Computed values

MN15 gives Mo substituting for V in Sc3VO7 (C2221) (1 in 4) a theoretical HOMO-LUMO gap of 3.275 eV, a total magnetic moment per cell of 1 Bohr magnetons and a maximum local spin moment of 0.896 Bohr magnetons.
HSE06 gives SnBi2SrO6 (R3, No. 146) a theoretical max. energy gap near EF of 4.054 eV and a theoretical HOMO-LUMO gap of 4.054 eV.
PET-OMAD-S (machine-learned potential) gives ZnNaCsS2 (C2/c, No. 15) a frequency of the lowest Γ-point optical mode (negative values denote imaginary frequencies) of 30.00 cm^-1.
r2SCAN predicts that substitutional zirconium on the tungsten site in GaRh9W2 (P4/mmm, No. 123) (1 out of 8) has a lattice parameter along the a axis of 3.838 angstrom, a c of 11.48 angstrom, an average nearest-neighbor distance at the 12-coordinate dopant site of 2.766 angstrom and a relative variation of the volume per atom of 0.612 %.
r2SCAN gives ordered ScHf1.5Zr0.5Al3 (Imm2, No. 44) a theoretical band gap of 0.0 eV.
r2SCAN+D3(BJ) predicts that an atomically thin sheet of zinc perrhenate (ZnRe2O8) (P-3m1, No. 164) (2 layers thick) has a cleavage energy of 0.4 J m-2.
PBEsol predicts that a neutral missing aluminum atom (site 1 of 2) in Al6GaAs7 (R3, No. 146) (supercell size: 56 atoms) (remark: doubtful: the moment doesn't fit the electron count, so bands are partly filled on this k-mesh) has a total magnetic moment per cell of 0.686 Bohr magnetons and a maximum local spin moment of 0.144 Bohr magnetons.
optB88-vdW gives an ordered Ta0.8Nb0.2Mo(110) slab (P4/mmm, No. 123) (9.0 Å thick film) a work function φ of 4.9 eV.
r2SCAN+D3(BJ)-ATM+SOC predicts that the (11-20) surface of CaHg2 (P6/mmm) (12.2 Å film) has a work function φ of 4.0 eV.
r2SCAN predicts that substitutional germanium on the aluminum site (8-fold site) in Al3Co2Ti (P4/mmm, No. 123) (1 out of 12) has a lattice parameter along the a axis of 2.798 angstrom, a c of 9.841 angstrom, an average nearest-neighbor distance at the 8-coordinate dopant site of 2.425 angstrom and a relative variation of the volume per atom of 0.216 %.
LDA predicts that a Zr3N2(11-20) slab (R3m, No. 160) (4.8 Å thick film) has a work function φ of 3.5 eV.
TM gives Ga substituting for B in AlB2-type MgB2 (P6/mmm) (1 in 48) a density of states N(E) averaged over approximately EF ± 0.4 eV of 0.226 states/eV per atom.
r2SCAN predicts that FeCo5Al6 (Cmmm) has a density of states N(E) averaged over approximately EF ± 0.4 eV of 0.278 states/eV per atom.
HSE03 predicts that the (110) surface of Mn2GaGe (I4mm) (7.7 Å film) has a theoretical band gap of 0.0 eV.
r2SCAN+rVV10 predicts that Zn substituting for Pt in PtNiAl2 (I-4m2) (1 in 9) has a density of states N(E) averaged over approximately EF ± 0.4 eV of 0.219 states/eV per atom.
HSE06 gives substitutional tin on the silicon site in wurtzite silicon carbide (1 out of 24) a theoretical max. energy gap near EF of 3.194 eV and a theoretical HOMO-LUMO gap of 3.194 eV. In the lab, undoped SiC (2H, P63mc) shows a band gap of 3.2 eV.